Simulation summary

Formula  Space group  Method  Result
Tl₃Mg₂F₇  I4/mmm, tetragonal  r2SCAN shifted to the HSE06 gap  long-wavelength index of refraction 1.82; optical dielectric constant 3.32; real refractive index (589 nm) 1.86; long-wavelength Δn 0.019; double refraction for 589 nm light 0.023; Abbe number Vd 27
Ca₂Zn₄GaSi₃  P4̄m2, tetragonal  DFT-r2SCAN  electron occupation of the 3d subshell per zinc atom 9.9; centre of gravity of the occupied Zn 3d states with respect to the Fermi energy -7.99 eV; electron occupation of the 4s subshell per gallium atom 1.5; centre of gravity of the occupied Ga 4s states with respect to the Fermi energy -6.47 eV; electron occupation of the 4p subshell per gallium atom 2.9; centre of gravity of the occupied Ga 4p states with respect to the Fermi energy -3.60 eV
Y₄Si₇  Pmm2, orthorhombic  DFT-r2SCAN  formation energy from the elements -0.6 eV/atom
AuS2O6F2  P-1  r2SCAN+rVV10  effective mass of holes at an angle of 2° to [11̄0] 7.2 m₀